Simulation summary

Fe2SiTi [Fm-3m, cubic], temperature: 300, doping: 20 | r2SCAN | conductivity effective mass at an electron concentration of 10²⁰ cm⁻³ and 300 K: 1.89 m_0 | complexity factor N_v*K* at an electron doping level of 10²⁰ cm⁻³ and T = 300 K: 9.1 | (S²σ)_max for electron doping (CRTA, τ = 10 fs, T = 300 K): 46.4 μW/(cm K²) | maximum n-type power factor along the best axis at 300 K (τ = 10 fs): 46.4 μW/(cm K²) | n-type power factor anisotropy at 300 K (best-axis peak over worst-axis value at the same doping): 1.0 | inertial (conductivity) effective mass at 300 K with 10²⁰ holes/cm³: 0.68 m_0
InSbSe [Pbam, orthorhombic], temperature: 300, doping: 20 | r2SCAN with spin-orbit coupling | conductivity effective mass at an electron concentration of 10²⁰ cm⁻³ and 300 K: 0.24 m_0 | (S²σ)_max for electron doping (CRTA, τ = 10 fs, T = 300 K): 2.6 μW/(cm K²) | maximum n-type power factor along the best axis at 300 K (τ = 10 fs): 3.3 μW/(cm K²) | inertial (conductivity) effective mass at 300 K with 10²⁰ holes/cm³: 0.71 m_0 | p-type power factor maximised over carrier concentration at 300 K for a 10 fs scattering time: 6.5 μW/(cm K²) | doping-optimized p-type power factor along the most favorable axis at 300 K for a 10 fs scattering time: 9.6 μW/(cm K²)
Er3Cu3Sb4 [I-43d], temperature: 300, doping: 20 | r2SCAN with spin-orbit coupling | conductivity effective mass at an electron concentration of 10²⁰ cm⁻³ and 300 K: 0.35 m_0 | (S²σ)_max for electron doping (CRTA, τ = 10 fs, T = 300 K): 3.9 μW/(cm K²) | maximum n-type power factor along the best axis at 300 K (τ = 10 fs): 3.9 μW/(cm K²) | inertial (conductivity) effective mass at 300 K with 10²⁰ holes/cm³: 0.88 m_0 | p-type power factor maximised over carrier concentration at 300 K for a 10 fs scattering time: 9.3 μW/(cm K²) | doping-optimized p-type power factor along the most favorable axis at 300 K for a 10 fs scattering time: 9.3 μW/(cm K²)
CuInSnSe4 [I-4], temperature: 300, doping: 20 | r2SCAN with spin-orbit coupling | conductivity effective mass at an electron concentration of 10²⁰ cm⁻³ and 300 K: 0.30 m_0 | (S²σ)_max for electron doping (CRTA, τ = 10 fs, T = 300 K): 1.4 μW/(cm K²) | maximum n-type power factor along the best axis at 300 K (τ = 10 fs): 1.5 μW/(cm K²) | inertial (conductivity) effective mass at 300 K with 10²⁰ holes/cm³: 1.21 m_0 | p-type power factor maximised over carrier concentration at 300 K for a 10 fs scattering time: 17.6 μW/(cm K²) | doping-optimized p-type power factor along the most favorable axis at 300 K for a 10 fs scattering time: 17.7 μW/(cm K²)
Ti4MoC5 [P63/mmc], temperature: 300, doping: 20 | r2SCAN with spin-orbit coupling | conductivity effective mass at an electron concentration of 10²⁰ cm⁻³ and 300 K: 0.50 m_0 | inertial (conductivity) effective mass at 300 K with 10²⁰ holes/cm³: 0.52 m_0
Cu3DyS3 [R-3, rhombohedral], temperature: 300, doping: 20 | r2SCAN | conductivity effective mass at an electron concentration of 10²⁰ cm⁻³ and 300 K: 0.82 m_0 | complexity factor N_v*K* at an electron doping level of 10²⁰ cm⁻³ and T = 300 K: 3.6 | (S²σ)_max for electron doping (CRTA, τ = 10 fs, T = 300 K): 13.8 μW/(cm K²) | maximum n-type power factor along the best axis at 300 K (τ = 10 fs): 14.7 μW/(cm K²) | n-type power factor anisotropy at 300 K (best-axis peak over worst-axis value at the same doping): 1.2 | inertial (conductivity) effective mass at 300 K with 10²⁰ holes/cm³: 0.72 m_0
Cu2GeSSe2 [Cc, monoclinic], temperature: 300, doping: 20 | r2SCAN with spin-orbit coupling | conductivity effective mass at an electron concentration of 10²⁰ cm⁻³ and 300 K: 0.37 m_0 | (S²σ)_max for electron doping (CRTA, τ = 10 fs, T = 300 K): 1.0 μW/(cm K²) | maximum n-type power factor along the best axis at 300 K (τ = 10 fs): 1.2 μW/(cm K²) | inertial (conductivity) effective mass at 300 K with 10²⁰ holes/cm³: 0.56 m_0 | p-type power factor maximised over carrier concentration at 300 K for a 10 fs scattering time: 11.0 μW/(cm K²) | doping-optimized p-type power factor along the most favorable axis at 300 K for a 10 fs scattering time: 23.7 μW/(cm K²)